Calculated properties

* Mg2CdIn [Fm-3m]: r²SCAN formation energy -0.10 eV per atom
* SrSn3 [Pm-3m]: r²SCAN formation energy -0.37 eV per atom
* calcium platinum germanide CaPt₂Ge₂ [P4/nmm]: GGA-PBEsol formation energy -0.80 eV per atom
* CsSbTe2 [R-3m]: GGA-PBE formation energy -0.53 eV per atom
* bismuth gold oxide BiAuO₂ [C2/c]: r²SCAN formation energy -0.77 eV per atom
* BeBaBP₂ [Pmc2₁]: r²SCAN formation energy -0.54 eV per atom
* Ta₂Mg₆SiC [P3m1]: r²SCAN formation energy -0.14 eV per atom
* KLa2PaO6 [P63/mmc]: r²SCAN formation energy -3.52 eV per atom
* Sr₂Sn₃Bi₃ intermetallic [R-3m]: r²SCAN formation energy -0.41 eV per atom
* Li₂Ti₃ZnBi₃ intermetallic [P6₃/mcm]: r2SCAN+rVV10 formation energy -0.29 eV per atom
* yttrium aluminum silicide YAl₂Si₂ [P-3m1]: r²SCAN formation energy -0.41 eV per atom
* Y₂CoGa₈ intermetallic [P4/mmm]: r²SCAN formation energy -0.48 eV per atom
* YReC [C2/m]: r2SCAN+rVV10 formation energy -0.17 eV per atom
* CsCl3 [R-3m]: r²SCAN formation energy -1.24 eV per atom
* sodium lutetium tungsten oxide Na₅LuW₄O₁₆ [C2/m]: r²SCAN formation energy -2.43 eV per atom
* YbRu2P2 [I4/mmm]: r²SCAN formation energy -1.09 eV per atom
* calcium scandium nitride CaSc₃N₄ [Pm-3m]: r²SCAN formation energy -1.64 eV per atom
* La₄K₅Si₄O₁₆F [I-4]: r²SCAN formation energy -3.19 eV per atom
* Al₂CF₂ [R3m]: r2SCAN+D4 formation energy -1.80 eV per atom
* In₂ZnGeO₆ [R3]: HSE06 formation energy -1.58 eV per atom
* ThPo [P-6m2]: r2SCAN+rVV10 formation energy -0.88 eV per atom
* lead zirconium chloride PbZrCl₂ [P-3m1]: r2SCAN+rVV10 formation energy -1.46 eV per atom
* ordered RbIn₀.₅Al₀.₅F₃ [Fm-3m]: r2SCAN+rVV10 formation energy -3.17 eV per atom
* thallium tin fluoride TlSnF₃ [P4/nmm]: r2SCAN+rVV10 formation energy -2.25 eV per atom
* barium bromide BaBr₂ [P-6]: r2SCAN+rVV10 formation energy -2.55 eV per atom [lab value: BaBr2 (Pnma): formation enthalpy -758 kJ/mol (298 K)]
* RbSbTe₂ [Fd-3m]: r2SCAN+rVV10 formation energy -0.56 eV per atom
* RbTaO3 [Pm-3m]: r²SCAN formation energy -2.83 eV per atom
* SnGa₄TeSe₃ [Pa-3]: r2SCAN+rVV10 formation energy -0.48 eV per atom
* SrMgH4 [Cmc21]: HSE06 formation energy -0.43 eV per atom
* ZrRuRhSn intermetallic [F-43m]: r²SCAN formation energy -0.69 eV per atom
* Sr2Ca2SnS5 [C2]: r²SCAN formation energy -2.03 eV per atom
* CuHS [Pca2₁]: r2SCAN+D4 formation energy -0.13 eV per atom